Simulation summary

compound, space group, system, functional, remark, density of states within about 0.4 eV of the Fermi level [states/eV per atom]
RhO2, P42/mnm, -, DFT (PBE), -, 0.595
NbTaC, "P3m1, No. 156", "hafnium dopant on a niobium site (Hf_Nb), 11.1% Hf", DFT (PBE), -, 0.391
IrRu₂TiO₈, "Cmm2, No. 35", "neutral vacancy on the oxygen sublattice (V_O) (site 3 of 4), 24-atom cell", DFT-LDA, -, 0.577
In₃Ag₁₂Au, "Pmmm, No. 47", "cadmium dopant on a silver site (Cd_Ag) (site 5 of 5), 8.33% Cd", rSCAN, -, 0.281
Zn₃CoO₄, "Pm, No. 6", "aluminum dopant on a zinc site (Al_Zn) (site 3 of 3), 1 in 12", DFT (PBEsol), doubtful, 0.164
Th8Al15Zn, R-3m, -, r2SCAN+SOC, -, 0.717
Al₅Rh₂, "P6₃/mmc, No. 194", -, SCAN, -, 0.164
GeSiCSn, Pm, "B substituting for C (next to 3 Si and 1 Sn), 16.7% B", DFT (PBEsol), -, 0.091